Compound; System; Theory; Remark; Log10 of the equilibrium fractional coverage by the intact molecule, ignoring reactions (250 °C)
methylated amorphous SiO2 (a model of SiOCH), with 2.8 Si-CH3 and 1.4 OH per nm²; "RuO4 adsorbed on a full inhibitor layer of methanesulfonic acid (bound by MeSO3H + OH* → CH3SO3* + H2O; 0.7 per nm²), 1.45 nm² cell, gas at 10 Pa"; transition-state theory on ωB97M-V//r²SCAN+rVV10; "not checked against measurements; one patch of a glass that a learned potential made; the slab may have a lower form; with estimated vibrations"; -7.8